DFT results

HSE06 run on orthorhombic HfPb2GeO8 in No. 35, with the lattice vectors of HfSn2GeO8 finished: calculated bandgap energy = 2.55 eV
M05 run on trigonal cesium strontium aluminum iodide (CsSrAlI6) in No. 149 finished: calculated bandgap energy = 4.25 eV
HSE06 run on tetragonal CaLaRu2Sn2 intermetallic in No. 99, +1.5% isotropic strain within the (001) plane finished: calculated bandgap energy = 0.00 eV
vdW-DF-cx run on rhombohedral Sr2PdPt intermetallic in No. 160 finished: calculated bandgap energy = 0.00 eV
B1WC run on orthorhombic In5GaP4Sb2 in No. 21, uniaxial strain ∥ [010]: +0.5% finished: calculated bandgap energy = 0.58 eV
PBE0-1/3 run on SiGe in P-6m2 finished: calculated bandgap energy = 2.01 eV [lab value: Si0.5Ge0.5 (alloy, amorphous): optical gap 1.45 eV (film, hydrogenated a-Si,Ge:H, about 50 at.% Ge, glow discharge, Tauc plot)]
PBEsol+D3 run on rhombohedral ordered Mg0.4Zn0.6S in No. 160 finished: calculated bandgap energy = 2.56 eV
BEEF-vdW run on tetragonal TaMo5Pt2 intermetallic in No. 115 finished: calculated bandgap energy = 0.00 eV